Computed values

Calculations on the Zr3Ir2RhGa3(10-10) surface (No. 189) (12.4-Å-thick slab) with hybrid DFT (HSE06) yield an electron work function of 4.16 eV.
Calculations on Cu_Mg⁰ (site 2 of 3) in Mg3PdCu (No. 63) (30-atom cell, μi = μi(pure element)) with DFT (r2SCAN) yield a defect formation enthalpy ΔHf of 0.69 eV.
Calculations on the BiF3(0001) surface (No. 165) (3.6-Å-thick slab) with r2SCAN+SOC yield an E_vac − E_VBM of 8.42 eV.
With DFT (r2SCAN), we obtain for V_Y⁰ in Y6In2O (No. 225) (36-atom simulation cell) a mean outward NN displacement Δr around the defect of 0.113 Å and a largest displacement magnitude among host-lattice atoms of 0.165 Å.
With MACE-MPA-0 (machine-learned potential), we obtain for Rh4CoNi5 (No. 12) an average volume per atom of 12.4 Å3/atom.
Calculations on Mg2Hg4S2Te3Se (No. 8) with hybrid DFT (HSE06) yield a calculated energy gap of 0.48 eV.
Calculations on NbAu2 (No. 191) with DFT-PBEsol yield an electronic DOS in a window of about ±0.4 eV centered on the Fermi energy of 0.359 states/eV per atom.
With r2SCAN+rVV10, we obtain for the (10-10) surface of Ti3Cu4Ge2 (P-62m) (15.9 Å film) an electronic DOS in a window of about ±0.2 eV centered on the Fermi energy of 0.554 states/eV per atom.
Calculations on Bi_Sr in antiferrodistortive SrTiO3 (1 out of 8) with hybrid DFT (HSE06) (remark: doubtful: it includes the strain energy of another functional's geometry) yield a substitution energy of 6.43 eV.
With rVV10, we obtain for CuV2F12 (No. 2) (remark: doubtful) an electron band mass of 6.53 m_0.
With hybrid DFT (HSE06), we obtain for the AuCuSi(110) surface (No. 216) (4.0-Å-thick slab) an electron work function of 4.66 eV.
Calculations on V_Cd⁰ (site 1 of 2) in Mg3Cd2HgTe6 (No. 8) (36-atom cell, μi = μi(pure element)) with DFT-PBEsol yield a defect formation enthalpy ΔHf of 2.67 eV.